Simulation summary

Within DFT-r2SCAN, cubic RhLiCu4 (space group F-43m, #216) is found to have a bulk resistivity at room temperature of 16.3 μΩ·cm. Within DFT-r2SCAN, TiSi4C5 (space group I-4m2) is found to have a volume of 10.9 A^3/atom. Within DFT-r2SCAN, trigonal BiGa2Al3As6 (space group P3m1, #156) (using the InGa2Al3As6 cell parameters) is found to have a ⟨dNN⟩ of 2.453 Å and a mean distance between the bismuth site and the 4 closest atoms of 2.790 Å. Within AM05, RhAl (space group P4/mmm) is found to have a resistivity–mean free path product in the basal plane of 16.90 10⁻¹⁶ Ω m² and a c-axis resistivity–mean free path product of 16.46 10⁻¹⁶ Ω m².